At the r2SCAN+rVV10 level, rock-salt calcium oxide (Fm-3m) shows a static k value of 13.6. In the lab, CaO (Fm-3m) shows a static permittivity of 11.8 (ceramic, at 1 MHz).